Mg2Zn2Te3Se (C2) by r²SCAN+rVV10 -> density ρ 4.60 g/cm3, signed distance to the hull of all other phases (positive above) 47 meV per atom, E_coh 3.00 eV per atom
monoclinic Co2Si(P2O7)2 (C2/c) by r²SCAN+U -> density ρ 3.27 g/cm3, signed distance to the hull of all other phases (positive above) -1 meV per atom
orthorhombic CuBe31O32 (Fmm2) by r2SCAN meta-GGA -> density ρ 3.06 g/cm3, signed distance to the hull of all other phases (positive above) 44 meV per atom, E_coh 6.19 eV per atom
tetragonal Rb5V3O10 (P41212) by r²SCAN+U -> density ρ 3.56 g/cm3, signed distance to the hull of all other phases (positive above) -7 meV per atom
orthorhombic MgV2O5 (Cmcm) by r²SCAN+U+rVV10 -> density ρ 3.42 g/cm3, signed distance to the hull of all other phases (positive above) 41 meV per atom
monoclinic Ti2V4O9 (C2/c) by r²SCAN+U+rVV10 -> density ρ 4.77 g/cm3, signed distance to the hull of all other phases (positive above) 27 meV per atom
Tm5Si3C (P63/mcm) by r2SCAN meta-GGA -> density ρ 8.33 g/cm3, signed distance to the hull of all other phases (positive above) 33 meV per atom, N(E_F) 0.66 per eV per atom
triclinic Nb3S5 (P1) by r²SCAN+rVV10 -> density ρ 5.02 g/cm3, signed distance to the hull of all other phases (positive above) -21 meV per atom, E_coh 5.80 eV per atom, N(E_F) 0.08 per eV per atom
WMo2O6 (P42/mnm) by r2SCAN meta-GGA -> density ρ 7.83 g/cm3, signed distance to the hull of all other phases (positive above) 61 meV per atom, E_coh 6.08 eV per atom
tetragonal TbAgAl3 (I-4m2) by r²SCAN+rVV10 -> density ρ 5.96 g/cm3, signed distance to the hull of all other phases (positive above) 29 meV per atom, N(E_F) 0.21 per eV per atom
orthorhombic NaMnO2 (Pmmn) by r²SCAN+U -> density ρ 4.23 g/cm3, signed distance to the hull of all other phases (positive above) -65 meV per atom; vs experiment: density = 4.2 g/cm³ (β)
tetragonal CaPt4In6 (I-42m) by r2SCAN meta-GGA -> density ρ 10.26 g/cm3, signed distance to the hull of all other phases (positive above) 25 meV per atom, E_coh 4.24 eV per atom, N(E_F) 0.45 per eV per atom
Cd2SnAs4 (Pnma) by r2SCAN meta-GGA -> density ρ 5.80 g/cm3, signed distance to the hull of all other phases (positive above) 21 meV per atom, E_coh 2.57 eV per atom
monoclinic Sc5GeS5 (C2/m) by r2SCAN meta-GGA -> density ρ 3.48 g/cm3, signed distance to the hull of all other phases (positive above) 6 meV per atom, E_coh 5.50 eV per atom, N(E_F) 0.21 per eV per atom
orthorhombic CaPtGe2 (Immm) by r2SCAN meta-GGA -> density ρ 8.02 g/cm3, signed distance to the hull of all other phases (positive above) -22 meV per atom, E_coh 4.67 eV per atom, N(E_F) 0.29 per eV per atom
orthorhombic Cs2GeTe3 (Cmc21) by r²SCAN+rVV10 -> density ρ 3.90 g/cm3, signed distance to the hull of all other phases (positive above) 134 meV per atom, E_coh 2.87 eV per atom
hexagonal Sc2MgN (P63/mmc) by DFT-LDA -> density ρ 3.15 g/cm3, signed distance to the hull of all other phases (positive above) 28 meV per atom, N(E_F) 1.00 per eV per atom
orthorhombic NiSc4O8 (Cmmm) by r²SCAN+U+rVV10 -> density ρ 4.71 g/cm3, signed distance to the hull of all other phases (positive above) 360 meV per atom
hexagonal ErNi2B (P6222) by r2SCAN meta-GGA -> density ρ 9.41 g/cm3, signed distance to the hull of all other phases (positive above) 13 meV per atom, N(E_F) 0.27 per eV per atom
monoclinic CaNi2Si3 (C2/m) by r2SCAN meta-GGA -> density ρ 4.61 g/cm3, signed distance to the hull of all other phases (positive above) 54 meV per atom, E_coh 4.76 eV per atom, N(E_F) 0.24 per eV per atom
hexagonal Y3Sc2Sb3 (P63/mcm) by r2SCAN meta-GGA -> density ρ 5.85 g/cm3, signed distance to the hull of all other phases (positive above) 41 meV per atom, E_coh 4.57 eV per atom, N(E_F) 0.59 per eV per atom
orthorhombic Mg4Hg11NiS16 (Fmm2) by r²SCAN+rVV10 -> density ρ 6.18 g/cm3, signed distance to the hull of all other phases (positive above) 69 meV per atom, E_coh 2.73 eV per atom
La2NBr2 (R-3m) by r²SCAN+rVV10 -> density ρ 5.72 g/cm3, signed distance to the hull of all other phases (positive above) 117 meV per atom, E_coh 5.17 eV per atom, N(E_F) 0.38 per eV per atom
triclinic MgMnB2O5 (P-1) by r²SCAN+U -> density ρ 3.35 g/cm3, signed distance to the hull of all other phases (positive above) 0 meV per atom